First-principles data

HSE gives the Ru_Pt defect (11-fold site) in Pt2Si (P31m) (1 in 18) (remark: doubtful: it includes the strain energy of another functional's geometry) a ΔE_sub of 0.80 eV.
r²SCAN gives the Cd_Al defect (5-fold site) in La2Pd4InAl3 (C222) (1 in 9) a ΔE_sub of 0.86 eV.
PET-OMAD-S (machine-learned potential) gives the W_Sc defect in ScTe2 (C2/m) (1 in 10) a ΔE_sub of 3.99 eV.
SCAN+rVV10 gives the Se_P defect (site 1 of 8) in Ga3Al3B2P8 (R3m) (1 in 24) (remark: doubtful: it includes the strain energy of another functional's geometry) a ΔE_sub of 0.48 eV.
r²SCAN gives Lu substituting for Mg in AlB2-type MgB2 (P6/mmm) (1 in 24) a ΔE_sub of -1.65 eV.
r²SCAN+SOC gives the W_Ti defect in Ti6Al2O (Fm-3m) (1 in 24) (remark: doubtful: it includes the strain energy of another functional's geometry) a ΔE_sub of 1.08 eV.
HSE gives Ir substituting for Be in zinc-blende BeS (F-43m) (1 in 27) a ΔE_sub of 4.34 eV.
GGA-PBEsol predicts that Al substituting for Hg (site 2 of 2) in MgCd3Hg2Te6 (C2) (1 in 6) (remark: doubtful) has a ΔE_sub of 0.17 eV.
rVV10 gives I substituting for Te (site 1 of 4) in TiMo3Te8 (Cm) (1 in 16) a ΔE_sub of -0.75 eV.
GAM gives the Pd_Ru defect in Ru2Al3 (I4/mmm) (1 in 18) (remark: doubtful: it includes the strain energy of another functional's geometry) a ΔE_sub of -0.14 eV.
MS-PBEl gives the Mo_V defect in VFe4AlSi2 (R-3m) (1 in 4) (remark: doubtful: it includes the strain energy of another functional's geometry) a ΔE_sub of 2.18 eV.
MACE-MPA-0 (machine-learned potential) gives the Ag_Pd defect (next to 2 Mg and 10 Pd) in MgPd5 (R32) (1 in 20) a ΔE_sub of 0.12 eV.
PET-MAD-S 1.6 (machine-learned potential) gives the Zr_Ta defect in Hf2TaMoSi2 (Pmc2_1) (1 in 4) a ΔE_sub of 0.26 eV.
LDA gives the As_Se defect (site 1 of 2) in Zn5SSe2Te2 (Cm) (1 in 6) (remark: doubtful: it includes the strain energy of another functional's geometry) a ΔE_sub of 1.67 eV.
TM predicts that the As_O defect (3-fold site) in ScIn2AlO6 (C2/m) (1 in 24) (remark: doubtful: it includes the strain energy of another functional's geometry) has a ΔE_sub of 6.35 eV.
r²SCAN+rVV10 predicts that Ge substituting for Se in Ag3NO3Se (R3c) (1 in 4) (remark: doubtful: it includes the strain energy of another functional's geometry) has a ΔE_sub of -1.62 eV.
r²SCAN predicts that the F_P defect (5-fold site) in MoP2 (Cmc2_1) (1 in 24) has a ΔE_sub of 0.74 eV.
MACE-MPA-0 (machine-learned potential) gives the Sr_La defect in LaIr2Al3 (P6/mmm) (1 in 6) a ΔE_sub of 1.24 eV.
SevenNet-l3i5 (machine-learned potential) gives the Li_Co defect in Co3Si (P6_3/mmc) (1 in 18) a ΔE_sub of 0.17 eV.
GGA-PBEsol predicts that P substituting for As (site 3 of 4) in In2Ga2Al3As7 (Cm) (1 in 14) has a ΔE_sub of -0.17 eV.
HSE predicts that Pb substituting for Al in Rh3Ga2Al2 (R-3m) (1 in 8) has a ΔE_sub of 2.63 eV.
MACE-MPA-0 (machine-learned potential) gives K substituting for Cs in tetragonal CsO2 (I4/mmm) (1 in 8) a ΔE_sub of 0.10 eV.
r²SCAN gives a vanadium substitutional on W in WAlO4 (C2/m) (1 in 6) a ΔE_sub of -0.91 eV.
r²SCAN predicts that the B_C defect (site 2 of 2) in Hf8C3N2 (C2/m) (1 in 6) has a ΔE_sub of 0.99 eV.
PET-OMat-S (machine-learned potential) predicts that the Tl_Al defect in Zr3In2Al (P4/mmm) (1 in 4) has a ΔE_sub of 1.03 eV.
HSE06+D3(BJ) predicts that a vanadium substitutional on Mo (next to 2 S, 3 Se and 1 Te) in Mo4S2Se5Te (Pm) (1 in 16) (remark: doubtful: it includes the strain energy of another functional's geometry) has a ΔE_sub of 0.11 eV.
HSE gives the S_O defect (next to 1 Hf and 2 V) in V4HfTiO10 (Amm2) (1 in 30) a ΔE_sub of 3.92 eV.
PET-MAD-S 1.6 (machine-learned potential) gives the Lu_Pt defect in PtCoO2 delafossite (1 in 7) a ΔE_sub of -4.16 eV.
rev-vdW-DF2 predicts that the Hf_Ca defect in BaCaZnIn (F-43m) (1 in 8) (remark: doubtful: it includes the strain energy of another functional's geometry) has a ΔE_sub of 1.70 eV.
MS1 gives Fe substituting for Co in Hf3Co2Zn3 (P31m) (1 in 6) (remark: doubtful: it includes the strain energy of another functional's geometry) a ΔE_sub of 0.57 eV.
GGA-PBEsol gives the In_Al defect in MgZnGaAl2 (I4mm) (1 in 10) a ΔE_sub of 0.39 eV.
GGA-PBEsol gives the Ca_Ag defect in AgZn2GaO4 (I-42m) (1 in 4) a ΔE_sub of -4.93 eV.